formula & symmetry & system & method & remark & result \\
\hline
Fe5Ni6Al & Immm & - & EAM (force field) & - & G_Hill 46.31 GPa; Young's modulus E in the Hill approximation 122.9 GPa; νH 0.327; longitudinal sound speed in the polycrystalline material 4.801 km/s; polycrystalline transverse sound velocity 2.434 km/s; Debye temperature ΘD from the average sound velocity 358.3 K \\
LiAlC & P63/mmc & - & PBEsol & - & G_Hill 51.66 GPa; Young's modulus E in the Hill approximation 125.7 GPa; C11 276.6 GPa; C12 149.8 GPa; C13 22.45 GPa \\
VNbCs2S4 & No. 187 & - & LDA & - & G_Hill 51.36 GPa; Young's modulus E in the Hill approximation 127.7 GPa; C11 144.6 GPa; C12 54.95 GPa; C13 38.88 GPa; C33 193.3 GPa \\
Ba2Cs2AsSb & No. 99 & - & r2SCAN & - & G_Hill 5.20 GPa; Young's modulus E in the Hill approximation 13.86 GPa; C11 25.15 GPa; C12 4.05 GPa; C13 10.62 GPa \\
Fr3HBr2 & No. 164 & on the lattice of Fr3HCl2 & r2SCAN & - & G_Hill 5.64 GPa; Young's modulus E in the Hill approximation 15.05 GPa; C11 20.77 GPa; C12 9.06 GPa; C13 14.31 GPa \\
SnMn3 & No. 221 & - & PET-OMat-S (machine-learned potential) & not the ground state & G_Hill 114.0 GPa; Young's modulus E in the Hill approximation 289.2 GPa; C11 312.3 GPa; C12 155.4 GPa; C44 146.5 GPa; νH 0.268 \\
ScSiGe & No. 63 & - & PET-MAD-S 1.6 (machine-learned potential) & - & G_Hill 42.92 GPa; Young's modulus E in the Hill approximation 110.3 GPa; νH 0.285; longitudinal sound speed in the polycrystalline material 5.577 km/s; polycrystalline transverse sound velocity 3.060 km/s; Debye temperature ΘD from the average sound velocity 390.5 K \\
CdHg3Te4 & R3m & - & PET-MAD-S 1.6+D3(BJ) (machine-learned potential) & - & G_Hill 8.80 GPa; Young's modulus E in the Hill approximation 24.63 GPa; C11 58.31 GPa; C12 34.89 GPa; C13 29.60 GPa; C33 63.47 GPa \\
Sn2Zr3HfAs2 & No. 156 & - & SevenNet-0 (machine-learned potential) & - & G_Hill 29.74 GPa; Young's modulus E in the Hill approximation 81.42 GPa; C11 121.6 GPa; C12 83.24 GPa; C13 96.09 GPa; C33 153.7 GPa \\
AlIn2PAs2 & No. 44 & - & PET-OMat-S (machine-learned potential) & - & G_Hill 30.51 GPa; Young's modulus E in the Hill approximation 77.69 GPa; νH 0.273; Vickers hardness predicted by an empirical model 4.606 GPa; longitudinal sound speed in the polycrystalline material 4.612 km/s; polycrystalline transverse sound velocity 2.576 km/s \\
In5BAs6 & Pm & - & PET-OMAD-S (machine-learned potential) & - & G_Hill 25.43 GPa; Young's modulus E in the Hill approximation 66.68 GPa; νH 0.311; Vickers hardness predicted by an empirical model 3.840 GPa; longitudinal sound speed in the polycrystalline material 4.059 km/s; polycrystalline transverse sound velocity 2.126 km/s \\
WMo2Si3C6 & No. 156 & - & PET-OMat-S (machine-learned potential) & - & G_Hill 68.38 GPa; Young's modulus E in the Hill approximation 185.3 GPa; C11 317.5 GPa; C12 134.7 GPa; C13 147.0 GPa; C33 458.5 GPa \\
Al2In4Y3 & No. 12 & - & PET-OMat-S (machine-learned potential) & - & G_Hill 36.11 GPa; Young's modulus E in the Hill approximation 90.90 GPa; νH 0.259; longitudinal sound speed in the polycrystalline material 4.297 km/s; polycrystalline transverse sound velocity 2.452 km/s; Debye temperature ΘD from the average sound velocity 281.4 K \\
MoV2Ge6 & No. 21 & - & PET-OMAD-S (machine-learned potential) & - & G_Hill 106.3 GPa; Young's modulus E in the Hill approximation 258.8 GPa; νH 0.217; longitudinal sound speed in the polycrystalline material 6.021 km/s; polycrystalline transverse sound velocity 3.621 km/s; Debye temperature ΘD from the average sound velocity 489.9 K \\
AgIr2LiO6 & No. 146 & - & MACE-MPA-0 (machine-learned potential) & - & G_Hill 53.92 GPa; Young's modulus E in the Hill approximation 145.4 GPa; C11 257.6 GPa; C12 138.1 GPa; C13 133.4 GPa; C33 164.1 GPa \\
ZnSc3O & No. 63 & - & MACE-MPA-0 (machine-learned potential) & - & G_Hill 54.31 GPa; Young's modulus E in the Hill approximation 136.3 GPa; νH 0.255; longitudinal sound speed in the polycrystalline material 6.227 km/s; polycrystalline transverse sound velocity 3.571 km/s; Debye temperature ΘD from the average sound velocity 460.6 K \\